{"formula": "tetragonal MgPd₂Zr₂", "sg": "#127", "xc": "r2SCAN", "remark": "metallic, and in good metals electrons carry most of the heat", "B/G ratio": 2.91, "longitudinal speed of sound [km/s]": 4.99, "shear-wave speed cs [km/s]": 2.42, "average elastic wave velocity vm [km/s]": 2.72, "Debye temperature (ΘD) [K]": 302, "κL,min [W m⁻¹ K⁻¹]": 0.76}
{"formula": "triclinic F₈In₂Ta", "sg": "#2", "xc": "r2SCAN+rVV10", "remark": "metallic, and in good metals electrons carry most of the heat", "B/G ratio": 2.84, "longitudinal speed of sound [km/s]": 2.80, "shear-wave speed cs [km/s]": 1.37, "average elastic wave velocity vm [km/s]": 1.54, "Debye temperature (ΘD) [K]": 183, "κL,min [W m⁻¹ K⁻¹]": 0.49}
{"formula": "Sr4BiNTe", "sg": "I4mm", "xc": "r2SCAN+rVV10", "B/G ratio": 1.69, "longitudinal speed of sound [km/s]": 3.76, "shear-wave speed cs [km/s]": 2.16, "average elastic wave velocity vm [km/s]": 2.40, "Debye temperature (ΘD) [K]": 226, "κL,min [W m⁻¹ K⁻¹]": 0.45}
{"formula": "cubic Ir₇Si₆Zr₄", "sg": "#229", "xc": "r2SCAN", "remark": "metallic, and in good metals electrons carry most of the heat", "B/G ratio": 1.92, "longitudinal speed of sound [km/s]": 5.68, "shear-wave speed cs [km/s]": 3.15, "average elastic wave velocity vm [km/s]": 3.51, "Debye temperature (ΘD) [K]": 419, "κL,min [W m⁻¹ K⁻¹]": 1.1}